DFT results

1. Zr-N scission by H<sub>3</sub>PO<sub>4</sub> at an oxidized Zr nitride surface (aqueous, cluster model Zr(OH)<sub>3</sub>-NH<sub>2</sub>), microsolvated by 3 extra waters, 1 mol/L etchant, metal binds the entering ligand first: ωB97M-V/SMD//B3LYP-D4 (remark: this method missed its lab check; the change with temperature is unreliable; the metal has fewer neighbors than in many solids, so may react far more easily than its film; the metal may hold too few waters; ωB97M-V's barriers on metals are below measured ones) activation free energy at 80 °C (largest rise from the reactants or any earlier minimum) 48.2 kJ/mol, per-bond log10 TST rate (rate in s⁻¹) for 1 M etchant at T = 80 °C 5.7, activation free energy at 160 °C (largest rise from the reactants or any earlier minimum) 49.8 kJ/mol, per-bond log10 TST rate (rate in s⁻¹) for 1 M etchant at T = 160 °C 6.9
2. the aqueous cleavage of the Si-O bond of Si(CH3)3-OSi(OH)3 (a cluster model of a silylated oxide or low-k film) by H3PO4, 3 further explicit waters, etchant at 1 mol/L, direct path with no adduct: ωB97M-V/SMD//B3LYP-D4 (remark: this method missed its lab check; the change with temperature is unreliable) activation free energy at 80 °C (largest rise from the reactants or any earlier minimum) 114.1 kJ/mol, per-bond log10 TST rate (rate in s⁻¹) for 1 M etchant at T = 80 °C -4.0, activation free energy at 160 °C (largest rise from the reactants or any earlier minimum) 130.5 kJ/mol, per-bond log10 TST rate (rate in s⁻¹) for 1 M etchant at T = 160 °C -2.8
3. Sn-O cleavage reaction in the wet etch of Sn silicate by aqueous OH⁻ (model cluster Sn(OH)<sub>3</sub>-OSi(OH)<sub>3</sub>), 1 M etchant, +3 explicit H2O, hydrolytic cleavage: ωB97M-V/SMD//B3LYP-D4 (remark: this method missed its lab check; the change with temperature is unreliable; rough, as its top isn't a saddle; the metal has fewer neighbors than in many solids, so may react far more easily than its film; the metal may hold too few waters; ωB97M-V's barriers on metals are below measured ones; forms with a further bridge, which can be much lower, were left out) activation free energy at 80 °C (largest rise from the reactants or any earlier minimum) 39.9 kJ/mol, per-bond log10 TST rate (rate in s⁻¹) for 1 M etchant at T = 80 °C 7.0
4. Si–N bond cleavage in Si(CH<sub>3</sub>)<sub>2</sub>(NH<sub>2</sub>)-NHSiH<sub>3</sub> (a cluster model of SiCN) by F⁻ in aqueous solution, associative attack at 1 molar etchant, with 3 more water molecules included explicitly: ωB97M-V/SMD//B3LYP-D4 (remark: this method missed its lab check; the change with temperature is unreliable; ωB97M-V's Si-N barriers are far below those from measured etch rates) activation free energy at 80 °C (largest rise from the reactants or any earlier minimum) 110.1 kJ/mol, per-bond log10 TST rate (rate in s⁻¹) for 1 M etchant at T = 80 °C -3.4
5. the aqueous oxidation of the Si-H bond of Si-H at a corner of a ten-atom cage cut from silicon and capped with H, as on a (111) face (a cluster model of silicon) by peracetic acid, 3 further explicit waters, etchant at 1 mol/L, one-step oxidation: ωB97M-V/SMD//B3LYP-D4 (remark: this method missed its lab check; the change with temperature is unreliable; B3LYP-D4 and ωB97M-V disagree, so the saddle may be misplaced; probably too high, as this functional overestimates saddles with a long O-O bond) activation free energy at 80 °C (largest rise from the reactants or any earlier minimum) 148.1 kJ/mol, per-bond log10 TST rate (rate in s⁻¹) for 1 M etchant at T = 80 °C -9.0
6. the aqueous cleavage of the Si-Si bond of Si(OH)3-SiH3 (a cluster model of silicon) by water, 4 further explicit waters, in pure water, associative path: ωB97M-V/SMD//B3LYP-D4 (remark: this method missed its lab check; the change with temperature is unreliable) activation free energy at 80 °C (largest rise from the reactants or any earlier minimum) 103.1 kJ/mol, decadic logarithm of the Eyring–Polanyi rate per bond in s⁻¹ at 80 °C in neat water -2.4, activation free energy at 160 °C (largest rise from the reactants or any earlier minimum) 118.2 kJ/mol, decadic logarithm of the Eyring–Polanyi rate per bond in s⁻¹ at 160 °C in neat water -1.3
7. cleavage of the Si–Br bond by water, assisted by HF, in the SiH(SiH<sub>3</sub>)<sub>2</sub>–Br cluster model of halogen-etched silicon in aqueous solution, associative attack at 1 molar etchant, with 3 more water molecules included explicitly: ωB97M-V/SMD//B3LYP-D4 (remark: this method missed its lab check; the change with temperature is unreliable; rough, as its top isn't a saddle) activation free energy at 80 °C (largest rise from the reactants or any earlier minimum) 40.8 kJ/mol, per-bond log10 TST rate (rate in s⁻¹) for 1 M etchant at T = 80 °C 6.8
8. aqueous cleavage of the B-O bond of [B(OH)2F-OSiH3]⁻ (a cluster model of borosilicate glass) by H3PO4, explicit solvation by 3 extra waters, 1 molar etchant, dissociative channel: ωB97M-V/SMD//B3LYP-D4 (remark: this method missed its lab check; the change with temperature is unreliable) activation free energy at 80 °C (largest rise from the reactants or any earlier minimum) 43.2 kJ/mol, per-bond log10 TST rate (rate in s⁻¹) for 1 M etchant at T = 80 °C 6.5, activation free energy at 160 °C (largest rise from the reactants or any earlier minimum) 59.3 kJ/mol, per-bond log10 TST rate (rate in s⁻¹) for 1 M etchant at T = 160 °C 5.8
9. the aqueous cleavage of the Si-Si bond of Si(SiH3)(OH)2-SiH3 (a cluster model of silicon) by HF with H3O⁺, 3 further explicit waters, etchant at 1 mol/L, its parts already together, associative path: ωB97M-V/SMD//B3LYP-D4 (remark: this method missed its lab check; the change with temperature is unreliable) activation free energy at 80 °C (largest rise from the reactants or any earlier minimum) 98.2 kJ/mol, log10 of the pseudo-first-order Eyring rate constant per bond in s⁻¹ at 80 °C and 1 mol/L preassociated etchant -1.7
10. wet-etch step in which H<sub>3</sub>PO<sub>4</sub> in water breaks the Ga-As bond of the GaAs cluster model GaCl<sub>2</sub>(H<sub>2</sub>O)-AsH<sub>2</sub>, microsolvated by 3 extra waters, 1 mol/L etchant, metal binds the entering ligand first: ωB97M-V/SMD//B3LYP-D4 (remark: this method missed its lab check; the change with temperature is unreliable; the metal has fewer neighbors than in many solids, so may react far more easily than its film; the metal may hold too few waters; ωB97M-V's barriers on metals are below measured ones) activation free energy at 80 °C (largest rise from the reactants or any earlier minimum) 59.2 kJ/mol, per-bond log10 TST rate (rate in s⁻¹) for 1 M etchant at T = 80 °C 4.1, activation free energy at 160 °C (largest rise from the reactants or any earlier minimum) 73.8 kJ/mol, per-bond log10 TST rate (rate in s⁻¹) for 1 M etchant at T = 160 °C 4.1
11. the aqueous cleavage of the Ge-Sn bond of GeF3-SnH3 (a cluster model of GeSn) by HF, 3 further explicit waters, etchant at 1 mol/L, associative path: ωB97M-V/SMD//B3LYP-D4 (remark: this method missed its lab check; the change with temperature is unreliable) activation free energy at 80 °C (largest rise from the reactants or any earlier minimum) 198.7 kJ/mol, per-bond log10 TST rate (rate in s⁻¹) for 1 M etchant at T = 80 °C -16.5
12. the aqueous cleavage of the Ga-P bond of Ga(OH)2(H2O)-PH2 (a cluster model of GaP) by OH⁻, 3 further explicit waters, etchant at 1 mol/L, hydrolysis: ωB97M-V/SMD//B3LYP-D4 (remark: this method missed its lab check; the change with temperature is unreliable; the metal has fewer neighbors than in many solids, so may react far more easily than its film; the metal may hold too few waters; ωB97M-V's barriers on metals are below measured ones) activation free energy at 80 °C (largest rise from the reactants or any earlier minimum) 89.0 kJ/mol, per-bond log10 TST rate (rate in s⁻¹) for 1 M etchant at T = 80 °C -0.3
13. HCl-induced splitting of NbO(OH)2-ONbO(OH)2 (Nb2O5 model cluster) at its Nb–O bond under aqueous conditions, extra explicit H2O: 3, etchant: 1 mol/L, preassociated, pathway: metal binds incoming ligand first: ωB97M-V/SMD//B3LYP-D4 (remark: this method missed its lab check; the change with temperature is unreliable; the metal has fewer neighbors than in many solids, so may react far more easily than its film; the metal may hold too few waters; ωB97M-V's barriers on metals are below measured ones; forms with a further bridge, which can be much lower, were left out) activation free energy at 80 °C (largest rise from the reactants or any earlier minimum) 59.8 kJ/mol, log10 of the pseudo-first-order Eyring rate constant per bond in s⁻¹ at 80 °C and 1 mol/L preassociated etchant 4.0
14. wet-etch step in which H<sub>3</sub>PO<sub>4</sub> in water breaks the Sc-O bond of the Sc<sub>2</sub>O<sub>3</sub> cluster model Sc(OH)F(H<sub>2</sub>O)-OSc(OH)<sub>2</sub>(H<sub>2</sub>O), microsolvated by 3 extra waters, 1 mol/L etchant, metal binds the entering ligand first: ωB97M-V/SMD//B3LYP-D4 (remark: this method missed its lab check; the change with temperature is unreliable; rough, as its top isn't a saddle; the metal has fewer neighbors than in many solids, so may react far more easily than its film; the metal may hold too few waters; ωB97M-V's barriers on metals are below measured ones; forms with a further bridge, which can be much lower, were left out) activation free energy at 80 °C (largest rise from the reactants or any earlier minimum) 34.2 kJ/mol, per-bond log10 TST rate (rate in s⁻¹) for 1 M etchant at T = 80 °C 7.8, activation free energy at 160 °C (largest rise from the reactants or any earlier minimum) 33.6 kJ/mol, per-bond log10 TST rate (rate in s⁻¹) for 1 M etchant at T = 160 °C 8.9
15. aqueous cleavage of the Ge-Ge bond of Ge(GeH3)(OH)2-GeH3 (a cluster model of germanium) by HF with HCl, 3 extra explicit H2O, [preassociated etchant] = 1 M, associative mechanism: ωB97M-V/SMD//B3LYP-D4 (remark: this method missed its lab check; the change with temperature is unreliable; ωB97M-V's barriers for Ge and SiGe are far above those from measured etch rates) activation free energy at 80 °C (largest rise from the reactants or any earlier minimum) 147.4 kJ/mol, log10 of the pseudo-first-order Eyring rate constant per bond in s⁻¹ at 80 °C and 1 mol/L preassociated etchant -8.9
16. aqueous-phase scission of the gallium–arsenic bond in Ga(OH)<sub>2</sub>(H<sub>2</sub>O)-AsH<sub>2</sub> (a molecular model for GaAs) by the OH⁻ ion, 1 further explicit water, etchant at 1 mol/L, hydrolysis: ωB97M-V/SMD//B3LYP-D4 (remark: this method missed its lab check; the change with temperature is unreliable; the metal has fewer neighbors than in many solids, so may react far more easily than its film; the metal may hold too few waters; with so few waters the separated reactants lie too high, so the etchant seems too reactive; ωB97M-V's barriers on metals are below measured ones) activation free energy at 80 °C (largest rise from the reactants or any earlier minimum) 89.9 kJ/mol, per-bond log10 TST rate (rate in s⁻¹) for 1 M etchant at T = 80 °C -0.4
17. aqueous cleavage of the Si-Si bond of SiH(OH)-SiH2 in the ring SiH(OH)(SiH2)3 (a cluster model of amorphous silicon) by F⁻, associative attack at 1 molar etchant, with 3 more water molecules included explicitly: ωB97M-V/SMD//B3LYP-D4 (remark: this method missed its lab check; the change with temperature is unreliable) activation free energy at 80 °C (largest rise from the reactants or any earlier minimum) 45.5 kJ/mol, per-bond log10 TST rate (rate in s⁻¹) for 1 M etchant at T = 80 °C 6.1
18. Si–H bond cleavage by H2O in the Si(GeH<sub>3</sub>)<sub>2</sub>(SiH<sub>3</sub>)–H cluster model of SiGe in aqueous solution, extra explicit H2O: 3, medium: pure water, mechanism: associative: ωB97M-V/SMD//B3LYP-D4 (remark: this method missed its lab check; the change with temperature is unreliable) activation free energy at 80 °C (largest rise from the reactants or any earlier minimum) 151.5 kJ/mol, decadic logarithm of the Eyring–Polanyi rate per bond in s⁻¹ at 80 °C in neat water -9.5, activation free energy at 160 °C (largest rise from the reactants or any earlier minimum) 165.4 kJ/mol, decadic logarithm of the Eyring–Polanyi rate per bond in s⁻¹ at 160 °C in neat water -7.0
19. breaking of the Si-N bond of the SiN_x model cluster SiF<sub>3</sub>-N(SiH<sub>3</sub>)<sub>2</sub> by the HF/H<sub>3</sub>O⁺ pair in water, 3 extra explicit H2O, [preassociated etchant] = 1 M, associative mechanism: ωB97M-V/SMD//B3LYP-D4 (remark: this method missed its lab check; the change with temperature is unreliable; ωB97M-V's Si-N barriers are far below those from measured etch rates) activation free energy at 80 °C (largest rise from the reactants or any earlier minimum) 55.5 kJ/mol, log10 of the pseudo-first-order Eyring rate constant per bond in s⁻¹ at 80 °C and 1 mol/L preassociated etchant 4.7
20. the aqueous cleavage of the Hf-O bond of Hf(OH)3-OSi(OH)3 (a cluster model of a silicate of Hf) by H3PO4, 3 further explicit waters, etchant at 1 mol/L, a path on which the metal first binds the new group: ωB97M-V/SMD//B3LYP-D4 (remark: this method missed its lab check; the change with temperature is unreliable; the metal has fewer neighbors than in many solids, so may react far more easily than its film; the metal may hold too few waters; ωB97M-V's barriers on metals are below measured ones; forms with a further bridge, which can be much lower, were left out) Gibbs free energy of activation ΔG‡ at 80 °C for the greatest climb from the reactants or any previously reached minimum (whether or not on the path) 60.1 kJ/mol, per-bond log10 TST rate (rate in s⁻¹) for 1 M etchant at T = 80 °C 4.0, Gibbs free energy of activation ΔG‡ at 160 °C for the greatest climb from the reactants or any previously reached minimum (whether or not on the path) 61.7 kJ/mol, per-bond log10 TST rate (rate in s⁻¹) for 1 M etchant at T = 160 °C 5.5
21. SiO<sub>2</sub> etching by aqueous HF<sub>2</sub>⁻ plus NH<sub>4</sub>⁺ (cluster Si(OH)<sub>3</sub>-OSi(OH)<sub>3</sub>, Si-O bond broken), 3 extra explicit H2O, [preassociated etchant] = 1 M, associative mechanism: ωB97M-V/SMD//B3LYP-D4 (remark: this method missed its lab check; the change with temperature is unreliable) activation free energy at 80 °C (largest rise from the reactants or any earlier minimum) 47.9 kJ/mol, log10 of the pseudo-first-order Eyring rate constant per bond in s⁻¹ at 80 °C and 1 mol/L preassociated etchant 5.8
22. wet-etch step in which HF in water breaks the Sn-O bond of the SnO<sub>2</sub> cluster model Sn(OH)<sub>3</sub>-OSn(OH)<sub>3</sub>, microsolvated by 4 extra waters, 1 mol/L etchant, metal binds the entering ligand first: ωB97M-V/SMD//B3LYP-D4 (remark: this method missed its lab check; the change with temperature is unreliable; the metal has fewer neighbors than in many solids, so may react far more easily than its film; the metal may hold too few waters; ωB97M-V's barriers on metals are below measured ones; forms with a further bridge, which can be much lower, were left out) activation free energy at 80 °C (largest rise from the reactants or any earlier minimum) 57.0 kJ/mol, per-bond log10 TST rate (rate in s⁻¹) for 1 M etchant at T = 80 °C 4.4
23. the aqueous oxidation of the Si-H bond of Si(OSiH3)3-H (a cluster model of silicon's native oxide) by H2O2 with H3O⁺, 3 further explicit waters, etchant at 1 mol/L, its parts already together, multistep oxidation: ωB97M-V/SMD//B3LYP-D4 (remark: this method missed its lab check; the change with temperature is unreliable) activation free energy at 80 °C (largest rise from the reactants or any earlier minimum) 133.1 kJ/mol, log10 of the pseudo-first-order Eyring rate constant per bond in s⁻¹ at 80 °C and 1 mol/L preassociated etchant -6.8
24. water attack on cluster-modeled SiGe (GeH(GeH<sub>3</sub>)(SiH<sub>3</sub>)-SiH<sub>3</sub>) with Ge-Si bond rupture in aqueous solution, model with 3 extra explicit waters, reacting directly in pure water without forming an adduct: ωB97M-V/SMD//B3LYP-D4 (remark: this method missed its lab check; the change with temperature is unreliable; ωB97M-V's barriers for Ge and SiGe are far above those from measured etch rates) activation free energy at 80 °C (largest rise from the reactants or any earlier minimum) 204.1 kJ/mol, decadic logarithm of the Eyring–Polanyi rate per bond in s⁻¹ at 80 °C in neat water -17.3, activation free energy at 160 °C (largest rise from the reactants or any earlier minimum) 215.6 kJ/mol, decadic logarithm of the Eyring–Polanyi rate per bond in s⁻¹ at 160 °C in neat water -13.0
25. aqueous-phase scission of the silicon–oxygen bond in Si(OH)<sub>3</sub>-OSi(OH)F<sub>2</sub> (a molecular model for SiO<sub>2</sub>) by the HF<sub>2</sub>⁻ ion, associative attack at 1 molar etchant, with 3 more water molecules included explicitly: ωB97M-V/SMD//B3LYP-D4 (remark: this method missed its lab check; the change with temperature is unreliable) activation free energy at 80 °C (largest rise from the reactants or any earlier minimum) 41.7 kJ/mol, per-bond log10 TST rate (rate in s⁻¹) for 1 M etchant at T = 80 °C 6.7
26. wet-etch step in which H<sub>3</sub>PO<sub>4</sub> and H<sub>3</sub>O⁺ in water jointly break the Si-O bond of the SiO<sub>2</sub> cluster model SiF<sub>3</sub>-OSi(OH)<sub>3</sub>, 3 extra explicit H2O, [preassociated etchant] = 1 M, associative mechanism: ωB97M-V/SMD//B3LYP-D4 (remark: this method missed its lab check; the change with temperature is unreliable) activation free energy at 80 °C (largest rise from the reactants or any earlier minimum) 62.9 kJ/mol, log10 of the pseudo-first-order Eyring rate constant per bond in s⁻¹ at 80 °C and 1 mol/L preassociated etchant 3.6, activation free energy at 160 °C (largest rise from the reactants or any earlier minimum) 81.2 kJ/mol, log10 of the pseudo-first-order Eyring rate constant per bond in s⁻¹ at 160 °C and 1 mol/L preassociated etchant 3.2
27. attack of HF<sub>2</sub>⁻ in water that breaks the Si-Si bond of Si(OSiH<sub>3</sub>)<sub>3</sub>-SiH<sub>3</sub> (a model cluster for native-oxide-covered silicon), associative attack at 1 molar etchant, with 3 more water molecules included explicitly: ωB97M-V/SMD//B3LYP-D4 (remark: this method missed its lab check; the change with temperature is unreliable; B3LYP-D4 and ωB97M-V disagree, so the saddle may be misplaced) activation free energy at 80 °C (largest rise from the reactants or any earlier minimum) 87.7 kJ/mol, per-bond log10 TST rate (rate in s⁻¹) for 1 M etchant at T = 80 °C -0.1
28. Si–O bond-breaking reaction of water with Si(OSiH<sub>3</sub>)<sub>2</sub>F-OSiH<sub>3</sub> (a cluster mimicking SiO<sub>2</sub>) promoted by F⁻(aq), associative attack at 1 molar etchant, with 3 more water molecules included explicitly: ωB97M-V/SMD//B3LYP-D4 (remark: this method missed its lab check; the change with temperature is unreliable) activation free energy at 80 °C (largest rise from the reactants or any earlier minimum) 61.3 kJ/mol, per-bond log10 TST rate (rate in s⁻¹) for 1 M etchant at T = 80 °C 3.8
29. oxidative attack of aqueous H<sub>2</sub>SO<sub>5</sub> on the Si–C bond of the Si(OSiH<sub>3</sub>)<sub>3</sub>-CH<sub>3</sub> cluster used to model a low-κ organosilicate, 3 additional explicit water molecules, 1 M preassociated etchant, stepwise oxidation: ωB97M-V/SMD//B3LYP-D4 (remark: this method missed its lab check; the change with temperature is unreliable; probably too high, as this functional overestimates saddles with a long O-O bond) activation free energy at 80 °C (largest rise from the reactants or any earlier minimum) 185.1 kJ/mol, log10 of the pseudo-first-order Eyring rate constant per bond in s⁻¹ at 80 °C and 1 mol/L preassociated etchant -14.5, activation free energy at 130 °C (largest rise from the reactants or any earlier minimum) 195.7 kJ/mol, log10 of the pseudo-first-order Eyring rate constant per bond in s⁻¹ at 130 °C and 1 mol/L preassociated etchant -12.4
30. aqueous-phase scission of the indium–phosphorus bond in In(OH)<sub>2</sub>(H<sub>2</sub>O)-PH<sub>2</sub> (a molecular model for InP) by the HF<sub>2</sub>⁻ ion, microsolvated by 3 extra waters, 1 mol/L etchant, metal binds the entering ligand first: ωB97M-V/SMD//B3LYP-D4 (remark: this method missed its lab check; the change with temperature is unreliable; the metal has fewer neighbors than in many solids, so may react far more easily than its film; the metal may hold too few waters; ωB97M-V's barriers on metals are below measured ones) Gibbs free energy of activation ΔG‡ at 80 °C for the greatest climb from the reactants or any previously reached minimum (whether or not on the path) 79.7 kJ/mol, per-bond log10 TST rate (rate in s⁻¹) for 1 M etchant at T = 80 °C 1.1
31. aqueous cleavage of the Si-Si bond of SiH2(OH)-SiH2CH3 (a cluster model of carbon-doped silicon) by F⁻, associative attack at 1 molar etchant, with 3 more water molecules included explicitly: ωB97M-V/SMD//B3LYP-D4 (remark: this method missed its lab check; the change with temperature is unreliable) activation free energy at 80 °C (largest rise from the reactants or any earlier minimum) 92.1 kJ/mol, per-bond log10 TST rate (rate in s⁻¹) for 1 M etchant at T = 80 °C -0.8
32. Si–Si bond cleavage by HF in water at the (100)-like SiH(OH)-Si edge site of the H-terminated Si10 cage cluster, associative attack at 1 molar etchant, with 3 more water molecules included explicitly: ωB97M-V/SMD//B3LYP-D4 (remark: this method missed its lab check; the change with temperature is unreliable) activation free energy at 80 °C (largest rise from the reactants or any earlier minimum) 76.9 kJ/mol, per-bond log10 TST rate (rate in s⁻¹) for 1 M etchant at T = 80 °C 1.5